## brucite MgH2O2 in P-3m1, +0.5% uniaxial strain along [11-20]
HSE06 results
theoretical minimum direct energy gap: 6.384 eV

## KH in Fm-3m
PBEsol+D3 results
hole eff. mass (directional harmonic avg.): 1.047 m0